First-principles data

Formula & Symmetry & Case & Functional & Remark & Ionisation energy [eV] & experimental value \\
\hline
c-In₂O₃(111) & - & - & r2SCAN+rVV10 & - & 6.5 & In2O3 (Ia-3): ionisation energy 8.15 eV \\
BaCu₂GeS₄(101̄2) & P3₁21 & - & r2SCAN+rVV10 & - & 5.0 & - \\
Pb₃(BO₃)₂(0001) & R3̄ & - & r2SCAN+rVV10 & - & 4.5 & - \\
Ca3TeO6 & P21/c & (10-2) surface & DFT (r2SCAN) & - & 4.9 & - \\
AuSbTe & C2/c & (110) surface & r2SCAN+rVV10 & - & 4.9 & - \\
SrTb₂Se₄(100) & Pnma & - & DFT (r2SCAN) & 4f levels left out & 5.1 & - \\
α-P4S3 & Pnma & (010) surface & r2SCAN+rVV10 & - & 6.3 & - \\
AlN(110) & F4̄3m & - & DFT (r2SCAN) & - & 5.8 & AlN (P63mc): ionisation energy 9.5 eV (air-exposed epitaxial film, unchanged after sputter and anneal, synchrotron ARUPS) \\
ZnSb₂O₄(110) & P4₂/mbc & - & r2SCAN+rVV10 & - & 6.4 & - \\
Ga₂O₃(210) & Pbcn & - & DFT (r2SCAN) & - & 7.7 & - \\
Zn₂Ga₂O₅(101̄0) & P6₃/mmc & - & DFT (r2SCAN) & - & 6.2 & - \\
AgPtSbS2 & Cmc21 & (010) surface & DFT (r2SCAN) & - & 4.8 & - \\
KPbVO₄(100) & Pnma & - & DFT (PBEsol) & - & 5.5 & - \\
K3Tl(TeO3)2 & P-3 & (10-11) surface & DFT (r2SCAN) & - & 4.6 & - \\
ZrSe₃(001) & P2₁/m & - & r2SCAN+rVV10 & - & 5.6 & - \\
Hf2ZrN4 & Fd-3m & (100) surface & DFT (r2SCAN) & - & 4.7 & - \\
AuInSe₂(001) & I4̄2m & - & r2SCAN+rVV10 & - & 6.2 & - \\
PmAg₃Te₃(112̄3) & R3̄ & - & r2SCAN+rVV10 & 4f levels left out & 5.1 & - \\
LiAlSe₂(110) & I4̄2d & - & r2SCAN+rVV10 & - & 6.4 & - \\
Ba₂GaGeP(001) & P2₁/m & - & DFT (r2SCAN) & - & 1.4 & - \\
MgZn₂Se₂S(100) & Cmc2₁ & - & r2SCAN+rVV10 & - & 6.5 & - \\
GeSi₂O₆(111̄) & C2/c & - & DFT (r2SCAN) & - & 8.6 & - \\
CsNbN₂(100) & I4̄2d & - & r2SCAN+rVV10 & - & 3.0 & - \\
TlCuTe(001) & P2₁/m & - & r2SCAN+rVV10 & - & 3.6 & - \\